First-principles data

crystal	symmetry	case	functional	result
Co3Pd2Si5	P4/mmm	-	mBEEF	average DOS within approximately ±0.2 eV of the Fermi level 0.674 states/eV per atom
BaCuZn2	Cmcm	(100) in-plane biaxial strain of +3%	PET-OMat-S (machine-learned potential)	mean atomic volume 24.1 Å³ per atom